formula, system, functional, remark, result
clean ruthenium (0001) surface, "reaction Ta(NMe2)5 → C10H29N5Ta* + H* (by C-H scission; Ta(NMe2)5 = pentakis(dimethylamido)tantalum) at a full inhibitor layer of acetic acid (bound by AcOH → C2H3O2* + ½ H2; 7.6 per nm²), less one molecule per cell,, in-plane cell area 1.57 nm²", r2SCAN+rVV10, -, transition-state C–H distance (reacting atoms) 1.73 Å; transition-state H–Ru distance (reacting atoms) 1.91 Å; transition-state C–Ru distance (reacting atoms) 3.31 Å
clean copper (111) surface, "reaction RuCp2 → C10H9Ru* + H* (by C-H scission; RuCp2 = bis(cyclopentadienyl)ruthenium) at a full inhibitor layer of butylphosphonic acid (bound by BuPO3H2 → PC4H10O3* + ½ H2; 5.4 per nm²), less one molecule per cell,, in-plane cell area 1.48 nm²", r2SCAN+rVV10, "an unconfirmed saddle; the inhibitors move aside, over an unknown barrier; the reference layer relaxed to a lower form", transition-state C–H distance (reacting atoms) 1.69 Å; transition-state H–Cu distance (reacting atoms) 1.55 Å; transition-state C–Cu distance (reacting atoms) 2.02 Å